Compound & Case & Method & Remark & Result \\
\hline
β-Si3N4(0001) with 6.0 OH and 6.0 NH per nm² & tetrakis(tert-butoxo)hafnium adsorbed, 1.50 nm² cell, gas at 10 Pa & transition-state theory on r2SCAN+rVV10 & not checked against measurements; the slab has a lower form & log10(θ) at adsorption-desorption equilibrium for the intact molecule, 250 °C, reactions ignored -7.8 \\
α-cristobalite SiO$_{2}$(101) (Si-H coverage 4.9 nm⁻²) & MoOCl4 adsorbed, 1.63 nm² cell, gas at 10 Pa & transition-state theory on rev-vdW-DF2//r2SCAN+rVV10 & not checked against measurements & log10(θ) at adsorption-desorption equilibrium for the intact molecule, 250 °C, reactions ignored -9.5 \\
bare W(110) surface & MoO2Cl2 adsorbed on a full inhibitor layer of (dimethylamino)trimethylsilane (bound by SiMe3(NMe2) → SiC5H14N* + ½ H2; 2.0 per nm²), 1.48 nm² cell, gas at 10 Pa & transition-state theory on optB88-vdW//r2SCAN+rVV10 & not checked against measurements; with estimated vibrations & log10(θ) at adsorption-desorption equilibrium for the intact molecule, 400 °C, reactions ignored -2.2 \\
clean TiN(100) & bis(ethylcyclopentadienyl)ruthenium adsorbed on a full inhibitor layer of 1,2,4-triazole (bound by triazole → C2H2N3* + ½ H2; 5.6 per nm²), 1.78 nm² cell, gas at 10 Pa & transition-state theory on r2SCAN+rVV10 & not checked against measurements; with estimated vibrations & log10(θ) at adsorption-desorption equilibrium for the intact molecule, 250 °C, reactions ignored -5.5 \\
amorphous Al$_{2}$O$_{3}$ surface bearing 7.2 OH groups per nm² & aniline adsorbed, 1.11 nm² cell, gas at 10 Pa & transition-state theory on optB88-vdW//r2SCAN+rVV10 & not checked against measurements; one patch of a glass that a learned potential made; the slab has a lower form & log10(θ) at adsorption-desorption equilibrium for the intact molecule, 250 °C, reactions ignored -0.5 \\
bare Ru(0001) surface & trimethylaluminium adsorbed on a full inhibitor layer of aniline (bound by aniline → C6H6N* + ½ H2; 1.9 per nm²), 1.57 nm² cell, gas at 10 Pa & transition-state theory on optB88-vdW//r2SCAN+rVV10 & not checked against measurements; with estimated vibrations & log10(θ) at adsorption-desorption equilibrium for the intact molecule, 250 °C, reactions ignored -0.2 \\
amorphous HfO2 with 6.7 OH per nm² & HfCl4 adsorbed on a full inhibitor layer of (dimethylamino)trimethylsilane (bound by SiMe3(NMe2) + H* → SiC3H9* + C2H7N; 2.5 per nm²), less one molecule per cell,, 1.19 nm² cell, gas at 10 Pa & transition-state theory on ωB97M-V//r2SCAN+rVV10 & not checked against measurements; one patch of a glass that a learned potential made; with estimated vibrations & log10(θ) at adsorption-desorption equilibrium for the intact molecule, 250 °C, reactions ignored 0.0 \\
bare Mo(110) surface & H2O adsorbed on a full inhibitor layer of butylphosphonic acid (bound by BuPO3H2 → PC4H10O3* + ½ H2; 5.9 per nm²), 1.54 nm² cell, gas at 10 Pa & transition-state theory on optB88-vdW//r2SCAN+rVV10 & r2SCAN+rVV10 missed its lab check on layers' densities and losses; includes a rearrangement of the surface & log10(θ) at adsorption-desorption equilibrium for the intact molecule, 250 °C, reactions ignored -8.5 \\
bare Cu(111) surface & MoO2Cl2 adsorbed, 0.88 nm² cell, gas at 10 Pa & transition-state theory on r2SCAN+rVV10 & - & log10(θ) at adsorption-desorption equilibrium for the intact molecule, 250 °C, reactions ignored -0.1 \\